Relaxed structures from a DFT study of these cases:
- an N vacancy with added 2 H near the interface of SiO2 on the polar faces of Al0.25Ga0.75N
- an N vacancy near the interface of SiO2 on the polar faces of Al0.25Ga0.75N

They can include metastable forms and reference structures, such as a clean host or a free molecule. Learned potentials proposed many of the starting structures, and made any amorphous part.

A periodic cell (Al20Ga59H8N74O73Si33, net moment 1 μB), relaxed in r2SCAN:
267
Lattice="11.4786 0 0 -0.4415 11.4701 0 0.8757 -0.6175 24.9292" pbc="T T T"
N 8.485 7.158 0.5
N 2.303 8.823 0.458
N 4.62 11.047 0.577
N 9.408 4.14 0.677
N 6.238 4.875 0.745
N 3.297 5.697 0.717
N 0.165 6.428 0.697
N 5.414 7.917 0.691
N 1.038 3.373 0.843
N 10.755 9.538 0.843
N 7.781 10.313 0.848
N 1.883 0.396 0.86
N 10.38 1.114 0.925
N 7.228 1.886 0.861
N 4.132 2.671 0.944
Ga 10.295 7.688 1.234
Ga 4.095 9.286 1.223
Ga 6.787 0.068 1.345
Ga 3.744 0.824 1.309
Ga 11.162 4.68 1.332
Ga 8.031 5.382 1.252
Ga 1.924 7.011 1.271
Ga 7.214 8.5 1.309
Al 1.053 10.046 1.279
Ga 9.02 2.373 1.396
Ga 2.791 3.953 1.421
Al 5.02 6.155 1.379
Al 9.491 10.833 1.428
Al 0.601 1.635 1.455
Ga 5.909 3.148 1.49
N 8.045 5.418 3.238
N 10.291 7.69 3.213
N 4.119 9.199 3.224
N 1.118 9.952 3.197
N 6.785 0.06 3.299
N 3.737 0.822 3.284
N 0.644 1.614 3.318
N 8.991 2.378 3.339
N 11.188 4.663 3.278
N 5.015 6.191 3.281
N 1.987 6.984 3.258
N 7.169 8.453 3.256
N 9.465 10.764 3.301
N 5.916 3.178 3.402
N 2.821 3.97 3.356
Ga 1.962 0.291 3.879
Ga 10.341 1.093 3.919
Ga 7.223 1.851 3.946
Ga 4.131 2.622 3.939
Ga 1.047 3.405 3.943
Ga 9.41 4.184 3.913
Al 6.33 4.945 3.917
Al 3.272 5.717 3.916
Ga 0.184 6.451 3.88
Ga 8.53 7.191 3.884
Al 5.434 7.959 3.87
Al 2.398 8.729 3.887
Ga 10.803 9.47 3.862
Ga 7.682 10.242 3.896
Ga 4.585 10.988 3.918
N 1.96 0.285 5.825
N 6.344 4.931 5.812
N 3.247 5.714 5.823
N 8.548 7.205 5.836
N 5.43 7.986 5.786
N 2.436 8.695 5.816
N 10.813 9.469 5.812
N 7.659 10.262 5.849
N 10.343 1.072 5.853
N 7.215 1.811 5.877
N 4.128 2.605 5.878
N 1.018 3.402 5.874
N 9.471 4.183 5.858
N 0.22 6.412 5.858
N 4.624 10.963 5.892
Al 6.812 0.052 6.429
Ga 9.007 2.367 6.428
Ga 9.466 10.735 6.431
Ga 3.716 0.798 6.474
Ga 0.645 1.577 6.464
Ga 5.909 3.142 6.478
Ga 2.8 3.912 6.468
Al 11.212 4.656 6.452
Ga 8.104 5.422 6.504
Ga 5.028 6.2 6.504
Al 1.958 6.952 6.452
Ga 10.33 7.698 6.452
Ga 7.2 8.462 6.477
Al 4.16 9.209 6.471
Ga 1.098 9.974 6.482
N 6.846 0.071 8.309
N 9.012 2.354 8.343
N 11.218 4.616 8.335
N 3.704 0.814 8.437
N 0.689 1.514 8.401
N 5.875 3.162 8.432
N 2.833 3.851 8.407
N 1.975 6.935 8.367
N 10.308 7.712 8.395
N 7.161 8.427 8.44
N 4.216 9.19 8.417
N 1.131 10.01 8.45
N 9.486 10.71 8.371
N 8.063 5.393 8.455
N 5.081 6.182 8.494
Ga 10.34 1.065 8.924
Ga 0.153 6.412 8.943
Ga 4.653 11.024 8.912
Ga 7.247 1.873 8.979
Al 4.131 2.596 8.978
Ga 1.05 3.322 9.046
Ga 9.449 4.124 9.011
Ga 3.293 5.62 9.045
Ga 7.699 10.221 8.954
Al 1.981 0.292 9.084
Al 6.35 4.882 9.106
Ga 8.543 7.192 9.09
Ga 2.439 8.712 9.075
Ga 10.834 9.469 9.063
Al 5.465 7.935 9.156
H 4.956 11.193 10.593
N 10.28 1.083 10.824
N 4.087 2.613 10.809
N 7.286 1.88 10.922
N 9.451 4.054 10.927
N 0.156 6.413 10.86
N 7.721 10.216 10.889
N 1.923 0.288 10.983
N 0.982 3.223 10.995
N 3.218 5.623 11.04
N 8.557 7.197 11.026
N 10.854 9.494 11.041
N 6.372 4.823 11.052
N 5.435 7.891 11.109
N 2.41 8.573 11.066
Al 1.863 6.837 11.258
Ga 9.497 10.771 11.376
Ga 6.932 0.103 11.468
Al 9.034 2.327 11.546
Ga 11.21 4.606 11.53
Al 0.514 1.439 11.568
Ga 5.833 3.008 11.573
Ga 8.19 5.364 11.638
Ga 2.749 3.792 11.659
Ga 5.045 6.042 11.733
Ga 10.345 7.685 11.726
Ga 7.252 8.471 11.711
Ga 3.647 0.991 11.822
Ga 1.163 9.992 11.761
Al 4.03 8.752 12.034
H 4.273 10.245 12.429
O 11.562 0.764 13.136
O 5.174 2.204 13.124
O 6.858 -0.052 13.225
O 9.273 2.079 13.239
H 2.723 3.667 13.181
H 10.516 7.819 13.237
O 11.426 5.138 13.255
O 8.732 5.349 13.354
O 7.412 8.933 13.471
O 1.686 9.792 13.518
O 5.068 6.033 13.572
Si 10.21 1.019 14.018
O 3.562 8.019 14.067
Si 7.348 10.424 14.094
O 8.909 11.053 14.075
Si 10.115 5.3 14.171
Si 5.241 2.511 14.706
Si 2.73 9.407 14.658
O 6.464 3.591 14.774
Si 4.175 6.562 14.794
O 3.901 10.495 14.86
O 2.901 5.569 15.071
O 3.797 3.08 15.189
O 10.108 4.055 15.192
O 10.178 6.605 15.168
O 10.702 1.549 15.471
O 6.559 10.447 15.522
O 5.553 1.216 15.626
O 1.151 3.441 15.611
Si 2.648 4.077 15.737
Si 5.08 11.077 15.815
O 7.78 5.776 15.86
Si 11.081 3.056 15.973
Si 7.149 4.272 16.059
O 2.072 9.049 16.079
O 4.979 6.804 16.226
Si 9.014 6.798 16.257
O 8.726 8.402 16.443
O 8.12 3.184 16.741
O 11.077 9.646 16.674
O 5.898 4.498 17.078
O 2.845 4.232 17.306
Si 1.043 9.235 17.313
Si 9.581 9.494 17.3
O 4.646 10.63 17.304
O 10.622 3.162 17.547
O 8.76 10.884 17.505
Si 5.559 5.995 17.582
O 9.476 6.317 17.736
Si 9.062 3.097 18.056
O 0.994 7.809 18.095
O 1.54 10.419 18.333
O 6.911 6.468 18.411
O 4.382 5.864 18.68
Si 8.521 0.113 18.831
O 8.803 1.697 18.806
Si 3.188 4.758 18.765
O 9.893 9.012 18.824
Si 4.949 10.99 18.849
O 6.965 -0.205 18.939
Si 8.402 5.922 18.887
O 8.57 4.306 19.043
O 4.631 0.917 19.162
O 1.9 5.54 19.338
Si 1.372 7.057 19.489
O 3.598 3.449 19.608
Si 1.769 -0.34 19.793
O 2.175 1.231 19.85
O 4.495 9.723 19.783
Si 3.668 1.894 20.024
O 2.551 7.928 20.154
Si 9.978 9.926 20.169
O 8.728 10.934 20.174
O 11.279 10.882 20.233
O 8.838 6.616 20.275
O 11.535 6.898 20.42
Si 3.323 9.196 20.783
O 2.277 10.43 20.904
Si 10.111 7.196 21.094
O 9.974 8.799 21.316
O 4.311 1.945 21.507
O 5.803 -0.234 22.045
O 3.7 8.735 22.304
Si 5.23 1.167 22.57
O 10.049 6.476 22.57
O 5.361 4.2 23.214
O 1.605 7.289 23.221
O 6.162 8.632 23.163
O 11.468 4.29 23.269
O 2.759 4.671 23.342
O 6.423 1.933 23.37
O 10.213 1.908 23.37
O 8.777 4.089 23.38
O 7.378 6.239 23.41
O 1.551 0.861 23.487
O 4.66 6.611 23.542
Ga 6.006 10.377 23.498
O 8.198 -0.568 23.563
O 8.712 8.321 23.592
Si 2.722 8.373 23.569
O 10.332 10.336 23.628
O 4.13 0.614 23.708
Ga 7.017 3.708 23.723
Ga 1.203 5.56 23.668
Si 8.928 6.735 23.701
O 1.97 9.832 23.696
Si 10.212 3.454 23.787
Si 4.205 5.065 23.844
Si 6.136 7.232 23.843
Ga 11.286 0.579 23.874
Si 2.713 -0.081 24.025
Si 8.856 9.851 24.005
H 1.947 2.741 24.747
H 8.066 1.237 24.765
H 11.582 9.011 24.751
H 5.107 2.089 24.859

A periodic cell (Al20Ga59H8N74O73Si33, charge +1), relaxed in r2SCAN:
267
Lattice="11.4786 0 0 -0.4415 11.4701 0 0.8757 -0.6175 24.9292" pbc="T T T"
N 8.492 7.165 0.504
N 2.307 8.826 0.475
N 4.628 11.055 0.593
N 9.416 4.146 0.696
N 3.301 5.703 0.741
N 0.171 6.434 0.722
N 5.418 7.926 0.709
N 6.242 4.883 0.762
N 1.892 0.403 0.878
N 10.388 1.117 0.939
N 7.236 1.895 0.876
N 1.046 3.381 0.864
N 10.764 9.547 0.858
N 7.792 10.319 0.858
N 4.14 2.68 0.962
Ga 10.301 7.698 1.242
Ga 4.101 9.295 1.234
Ga 3.754 0.833 1.32
Ga 11.168 4.687 1.349
Ga 8.037 5.391 1.257
Ga 1.93 7.02 1.288
Ga 7.222 8.507 1.316
Al 1.062 10.054 1.294
Ga 6.796 0.074 1.351
Ga 9.029 2.379 1.405
Ga 2.798 3.96 1.441
Al 5.026 6.164 1.393
Al 9.499 10.84 1.442
Al 0.609 1.641 1.467
Ga 5.917 3.158 1.504
N 10.301 7.708 3.23
N 4.127 9.214 3.244
N 1.128 9.967 3.216
N 6.796 0.072 3.311
N 3.749 0.838 3.303
N 0.655 1.627 3.335
N 11.198 4.677 3.301
N 8.055 5.435 3.251
N 5.023 6.207 3.3
N 1.997 7.002 3.28
N 7.178 8.467 3.269
N 9.476 10.777 3.319
N 9.003 2.391 3.353
N 5.927 3.193 3.421
N 2.83 3.984 3.381
Ga 1.974 0.306 3.889
Ga 10.353 1.107 3.929
Ga 9.416 4.199 3.918
Al 6.34 4.964 3.922
Al 3.281 5.736 3.928
Ga 0.193 6.47 3.888
Ga 8.54 7.208 3.892
Al 5.443 7.976 3.88
Al 2.407 8.747 3.904
Ga 10.816 9.486 3.876
Ga 7.692 10.255 3.904
Ga 4.597 11.003 3.927
Ga 7.236 1.862 3.951
Ga 4.141 2.637 3.951
Ga 1.055 3.417 3.957
N 1.978 0.307 5.845
N 6.354 4.959 5.825
N 3.256 5.74 5.844
N 5.44 8.009 5.806
N 2.446 8.721 5.845
N 10.833 9.495 5.835
N 10.362 1.091 5.872
N 7.231 1.828 5.888
N 4.142 2.629 5.902
N 1.027 3.419 5.898
N 9.478 4.204 5.869
N 0.232 6.438 5.875
N 8.561 7.23 5.851
N 7.673 10.282 5.864
N 4.639 10.984 5.91
Al 6.826 0.07 6.438
Ga 9.023 2.386 6.428
Al 11.217 4.683 6.447
Ga 9.478 10.755 6.44
Ga 3.733 0.817 6.48
Ga 0.664 1.589 6.478
Ga 5.933 3.166 6.468
Ga 2.81 3.939 6.467
Ga 8.116 5.449 6.505
Ga 5.038 6.225 6.509
Al 1.966 6.979 6.464
Ga 10.342 7.726 6.46
Ga 7.211 8.485 6.486
Al 4.172 9.234 6.488
Ga 1.114 10.005 6.509
N 6.864 0.093 8.325
N 11.219 4.654 8.335
N 0.718 1.528 8.434
N 9.032 2.374 8.35
N 5.908 3.193 8.429
N 2.84 3.885 8.423
N 1.985 6.967 8.393
N 10.323 7.751 8.409
N 4.228 9.223 8.445
N 9.501 10.736 8.386
N 3.734 0.848 8.455
N 8.074 5.427 8.464
N 5.084 6.209 8.522
N 7.17 8.453 8.458
N 1.156 10.062 8.501
Ga 10.358 1.085 8.93
Al 4.169 2.632 8.934
Ga 0.158 6.447 8.948
Ga 4.673 11.055 8.932
Ga 7.27 1.892 8.972
Ga 1.035 3.355 9.004
Ga 9.453 4.149 8.999
Ga 3.296 5.658 9.042
Ga 7.717 10.243 8.964
Al 2.038 0.338 9.134
Al 6.365 4.912 9.103
Ga 8.558 7.226 9.092
Ga 2.453 8.746 9.098
Ga 10.851 9.506 9.078
Al 5.475 7.966 9.172
H 5.426 -0.249 10.618
N 10.307 1.107 10.833
N 4.139 2.706 10.764
N 7.303 1.892 10.933
N 9.45 4.071 10.915
N 0.151 6.449 10.869
N 7.738 10.238 10.906
N 0.95 3.266 10.968
N 8.569 7.23 11.034
N 2.043 0.372 11.104
N 6.381 4.845 11.064
N 3.201 5.642 11.118
N 5.43 7.919 11.135
N 2.414 8.599 11.091
N 10.885 9.548 11.062
Al 1.846 6.878 11.298
Ga 9.506 10.8 11.406
Ga 6.932 0.109 11.474
Al 9.05 2.347 11.549
Ga 5.873 3.017 11.532
Ga 2.708 3.821 11.476
Ga 11.184 4.654 11.514
Al 0.512 1.478 11.602
Ga 8.203 5.393 11.62
Ga 10.352 7.731 11.739
Ga 7.26 8.494 11.72
Ga 5.066 6.071 11.753
Ga 1.186 10.026 11.796
Ga 3.46 1.407 12.002
Al 4.027 8.785 12.061
H 4.224 10.297 12.426
H 2.591 2.68 12.854
O 11.557 0.765 13.149
O 5.027 1.957 13.061
O 6.853 -0.037 13.234
O 9.267 2.069 13.238
O 11.456 5.117 13.252
O 8.757 5.325 13.324
H 10.528 7.842 13.253
O 7.368 8.934 13.487
O 5.053 5.995 13.583
O 1.66 9.814 13.552
Si 10.194 1.004 14.023
O 3.534 8 14.027
Si 7.328 10.427 14.105
O 8.9 11.035 14.056
Si 10.129 5.274 14.157
O 6.389 3.476 14.642
Si 5.149 2.409 14.658
Si 2.704 9.375 14.671
Si 4.132 6.54 14.777
O 3.885 10.454 14.855
O 3.705 3.056 15.016
O 2.853 5.529 15.009
O 10.089 4.016 15.155
O 10.164 6.572 15.154
O 10.675 1.513 15.481
O 6.538 10.461 15.533
O 5.451 1.179 15.646
O 1.109 3.416 15.603
Si 2.605 4.045 15.698
O 7.734 5.719 15.757
Si 5.042 11.033 15.84
Si 7.086 4.217 15.931
Si 11.039 3.026 15.972
O 2.059 8.975 16.078
Si 8.963 6.737 16.212
O 4.904 6.796 16.211
O 8.682 8.34 16.41
O 8.05 3.143 16.645
O 11.053 9.564 16.64
O 5.816 4.465 16.919
O 2.886 4.15 17.251
Si 1.013 9.17 17.304
Si 9.553 9.425 17.265
O 4.587 10.571 17.309
O 10.543 3.137 17.526
Si 5.511 5.937 17.527
O 8.741 10.821 17.455
O 9.416 6.227 17.68
Si 8.968 3.044 17.988
O 0.969 7.748 18.087
O 6.867 6.397 18.341
O 1.51 10.364 18.307
O 4.365 5.777 18.648
O 8.704 1.634 18.711
Si 3.165 4.679 18.731
Si 8.486 0.043 18.778
Si 8.349 5.853 18.844
O 9.858 8.949 18.791
O 6.942 -0.326 18.898
Si 4.921 10.91 18.86
O 8.465 4.233 18.987
O 4.632 0.848 19.186
O 1.864 5.463 19.268
Si 1.344 6.98 19.473
O 3.564 3.372 19.573
Si 1.743 -0.411 19.778
O 2.165 1.155 19.849
O 4.465 9.642 19.784
Si 3.652 1.827 20.029
Si 9.945 9.87 20.134
O 8.711 10.898 20.125
O 8.809 6.542 20.226
O 2.535 7.826 20.153
O 11.25 10.818 20.203
O 11.504 6.824 20.399
Si 3.29 9.11 20.777
O 2.235 10.334 20.882
Si 10.073 7.135 21.06
O 9.929 8.74 21.276
O 4.294 1.922 21.509
O 5.797 -0.24 22.051
O 3.683 8.683 22.3
O 10.007 6.445 22.546
Si 5.231 1.165 22.576
O 5.355 4.194 23.237
O 6.153 8.637 23.18
O 11.466 4.301 23.286
O 1.579 7.298 23.256
O 6.427 1.934 23.368
O 10.22 1.91 23.391
O 8.776 4.086 23.404
O 2.757 4.675 23.365
O 7.371 6.241 23.427
O 1.561 0.864 23.504
Ga 6.013 10.383 23.506
O 8.204 -0.566 23.576
O 4.66 6.61 23.567
O 8.72 8.322 23.597
Si 2.717 8.367 23.584
O 10.34 10.336 23.624
O 4.141 0.623 23.728
Ga 7.015 3.707 23.734
Ga 1.202 5.563 23.69
Si 8.923 6.735 23.703
O 1.995 9.839 23.707
Si 10.215 3.456 23.804
Ga 11.294 0.578 23.882
Si 4.205 5.066 23.866
Si 6.133 7.236 23.86
Si 2.725 -0.075 24.041
Si 8.865 9.852 24.011
H 8.075 1.248 24.779
H 1.956 2.752 24.767
H 11.591 9.021 24.765
H 5.109 2.1 24.876

A periodic cell (Al20Ga59H8N74O73Si33, charge +3), relaxed in r2SCAN:
267
Lattice="11.4786 0 0 -0.4415 11.4701 0 0.8757 -0.6175 24.9292" pbc="T T T"
N 8.479 7.159 0.498
N 2.288 8.821 0.477
N 4.611 11.047 0.602
N 9.392 4.141 0.699
N 3.283 5.7 0.734
N 0.15 6.43 0.718
N 5.404 7.919 0.706
N 6.226 4.879 0.762
N 1.87 0.397 0.889
N 10.363 1.115 0.946
N 7.214 1.885 0.889
N 1.022 3.378 0.862
N 10.739 9.542 0.862
N 7.769 10.311 0.862
N 4.12 2.676 0.975
Ga 8.018 5.389 1.248
Ga 10.278 7.692 1.232
Ga 4.082 9.287 1.219
Ga 3.734 0.827 1.309
Ga 11.144 4.684 1.338
Ga 1.909 7.012 1.271
Ga 7.207 8.498 1.302
Al 1.036 10.048 1.283
Ga 6.778 0.065 1.352
Ga 9.006 2.375 1.404
Ga 2.773 3.961 1.426
Al 5.006 6.157 1.381
Al 9.475 10.838 1.438
Al 0.582 1.64 1.461
Ga 5.9 3.155 1.5
N 10.27 7.703 3.232
N 1.093 9.962 3.215
N 6.767 0.067 3.334
N 3.721 0.833 3.317
N 0.62 1.626 3.336
N 11.166 4.672 3.299
N 8.028 5.432 3.254
N 4.997 6.201 3.296
N 1.966 6.993 3.275
N 7.153 8.465 3.267
N 4.099 9.21 3.256
N 9.443 10.776 3.326
N 8.973 2.387 3.363
N 5.905 3.191 3.426
N 2.8 3.983 3.374
Ga 1.934 0.303 3.86
Ga 10.319 1.105 3.926
Ga 7.208 1.863 3.949
Ga 4.116 2.646 3.925
Ga 1.026 3.417 3.94
Ga 9.386 4.196 3.912
Al 6.315 4.962 3.917
Al 3.254 5.733 3.911
Ga 0.16 6.462 3.87
Ga 8.508 7.203 3.883
Al 5.422 7.966 3.857
Al 2.369 8.736 3.879
Ga 10.779 9.482 3.863
Ga 7.665 10.246 3.901
Ga 4.567 10.998 3.912
N 1.926 0.308 5.83
N 6.326 4.957 5.834
N 3.228 5.74 5.838
N 5.416 7.998 5.79
N 2.393 8.707 5.829
N 10.784 9.494 5.838
N 10.318 1.089 5.886
N 7.197 1.83 5.905
N 4.116 2.645 5.887
N 0.997 3.416 5.889
N 9.44 4.197 5.877
N 0.183 6.427 5.873
N 8.515 7.228 5.857
N 7.636 10.277 5.887
N 4.599 10.983 5.979
Al 6.814 0.081 6.426
Ga 3.663 0.86 6.408
Ga 8.986 2.389 6.435
Ga 2.775 3.942 6.446
Al 11.181 4.667 6.438
Al 1.916 6.958 6.436
Ga 10.296 7.718 6.436
Al 4.122 9.187 6.416
Ga 9.439 10.755 6.444
Ga 0.618 1.599 6.46
Ga 5.901 3.17 6.465
Ga 8.088 5.446 6.505
Ga 5.009 6.223 6.496
Ga 7.171 8.479 6.489
Ga 1.067 10.002 6.463
N 11.184 4.619 8.336
N 6.8 0.1 8.378
N 3.676 0.876 8.431
N 0.678 1.536 8.429
N 8.982 2.364 8.375
N 5.875 3.202 8.445
N 2.817 3.881 8.403
N 1.925 6.936 8.376
N 10.262 7.748 8.398
N 4.163 9.185 8.395
N 9.44 10.74 8.424
N 8.052 5.429 8.481
N 5.06 6.231 8.529
N 7.107 8.461 8.491
N 1.107 10.061 8.471
Ga 4.567 11.025 8.538
Ga 10.33 1.1 8.928
Al 4.134 2.656 8.938
Ga 0.08 6.421 8.901
Ga 7.222 1.912 9.002
Ga 1.036 3.357 9.026
Ga 9.423 4.139 9.014
Ga 3.279 5.642 9.015
Ga 2.387 8.717 8.999
Ga 10.806 9.49 9.033
Ga 7.651 10.24 8.982
Al 1.986 0.34 9.066
Al 6.337 4.931 9.095
Ga 8.506 7.23 9.101
Al 5.407 7.985 9.194
N 4.121 2.706 10.786
N 11.545 6.424 10.826
N 10.328 1.11 10.854
N 9.431 4.053 10.948
N 7.277 1.905 10.994
N 0.992 3.259 10.989
N 3.194 5.666 11.037
N 2.329 8.558 10.982
N 10.858 9.542 11.048
N 7.65 10.271 10.951
N 2.083 0.354 11.06
N 6.357 4.887 11.058
Al 1.785 6.82 11.116
N 8.505 7.26 11.061
N 5.299 8.031 11.242
Ga 9.474 10.797 11.311
H 5.184 -0.137 11.362
Ga 6.878 0.145 11.541
Ga 11.189 4.625 11.517
Al 0.565 1.497 11.584
Al 9.06 2.332 11.569
Ga 5.845 3.079 11.55
Ga 8.183 5.399 11.635
Ga 1.198 10.014 11.62
Ga 3.758 1.126 11.721
Ga 2.725 3.864 11.659
Ga 5.013 6.085 11.749
Ga 10.32 7.709 11.738
Ga 7.184 8.511 11.751
Al 3.739 8.632 12.196
O 5.008 1.909 13.081
O 2.565 9.852 13.148
O 11.666 0.837 13.167
H 2.785 3.629 13.164
O 11.444 5.155 13.233
H 10.53 7.868 13.249
O 9.194 1.859 13.276
O 8.744 5.333 13.334
O 7.251 0.206 13.393
H 7.845 1.028 13.49
O 7.293 9.041 13.51
O 5.099 5.901 13.573
Si 10.327 0.956 14.076
O 3.607 7.879 14.06
Si 10.128 5.267 14.155
O 9.125 10.935 14.189
Si 7.566 10.406 14.276
Si 5.155 2.368 14.684
O 6.408 3.431 14.658
Si 3.022 9.362 14.673
Si 4.23 6.419 14.815
O 4.334 10.247 14.857
O 3.724 2.945 15.128
O 10.098 3.95 15.079
O 2.945 5.465 15.101
O 10.186 6.542 15.171
O 10.743 1.508 15.521
O 5.538 1.132 15.642
O 1.127 3.433 15.606
O 6.785 10.55 15.674
Si 2.642 3.984 15.764
O 7.773 5.687 15.781
O 2.04 9.218 15.896
Si 11.069 3.047 15.98
Si 7.116 4.185 15.953
Si 5.252 11.026 15.956
Si 8.992 6.724 16.239
O 5.007 6.779 16.209
O 8.73 8.342 16.407
O 11.083 9.59 16.619
O 8.082 3.111 16.664
O 5.845 4.441 16.933
Si 1.068 9.254 17.249
O 2.893 4.06 17.32
Si 9.601 9.423 17.289
O 4.679 10.577 17.37
O 10.572 3.199 17.519
O 8.801 10.821 17.495
Si 5.563 5.916 17.553
O 9.454 6.236 17.704
Si 9.01 3.054 18.011
O 1.111 7.808 17.985
O 1.574 10.43 18.253
O 6.908 6.389 18.36
O 4.384 5.783 18.631
O 8.809 1.642 18.74
Si 8.557 0.058 18.82
Si 3.187 4.685 18.761
O 9.927 8.938 18.8
O 7 -0.259 18.93
Si 8.391 5.857 18.875
Si 4.983 10.95 18.938
O 8.494 4.238 19
O 4.67 0.881 19.22
O 1.888 5.51 19.232
Si 1.393 7.036 19.417
Si 1.793 -0.37 19.747
O 3.605 3.42 19.653
O 2.193 1.199 19.825
O 4.535 9.664 19.827
Si 3.675 1.861 20.061
O 2.572 7.874 20.122
Si 10.008 9.871 20.144
O 8.85 6.558 20.244
O 11.304 10.828 20.159
O 8.764 10.885 20.155
O 11.534 6.892 20.32
Si 3.325 9.139 20.786
O 2.284 10.378 20.85
Si 10.127 7.154 21.06
O 9.991 8.756 21.295
O 4.281 1.925 21.553
O 5.795 -0.23 22.057
O 3.675 8.7 22.312
O 10.048 6.456 22.544
Si 5.224 1.163 22.606
O 5.348 4.193 23.23
O 1.57 7.292 23.247
O 6.15 8.634 23.178
O 11.46 4.281 23.294
O 6.415 1.93 23.406
O 10.189 1.903 23.398
O 8.769 4.101 23.403
O 2.745 4.673 23.358
O 7.372 6.242 23.414
O 1.546 0.867 23.518
Ga 6.008 10.378 23.503
O 8.194 -0.566 23.585
O 4.653 6.608 23.56
O 8.722 8.318 23.589
Si 2.698 8.366 23.583
O 10.332 10.334 23.641
Ga 7.007 3.71 23.73
Ga 1.189 5.557 23.68
Si 8.93 6.728 23.684
O 1.967 9.834 23.714
O 4.134 0.599 23.751
Si 10.199 3.451 23.803
Si 6.129 7.23 23.849
Ga 11.276 0.58 23.883
Si 4.194 5.064 23.852
Si 2.706 -0.08 24.049
Si 8.854 9.847 24.009
H 8.051 1.237 24.792
H 1.929 2.747 24.765
H 11.56 9.021 24.769
H 5.1 2.099 24.889
